Calculated properties

crystal, system, functional, remark, "trap energy ET − EV for the -1/-2 transition, with EV of 4H-SiC [eV]"
Si vacancy near the interface of nitrided SiO2 on 4H-SiC(11-20), 2.2 Å into the 4H-SiC from interface 1, HSE06, one site in one model; a metastable level; a broken-symmetry spin state; this method missed its lab check, 2.21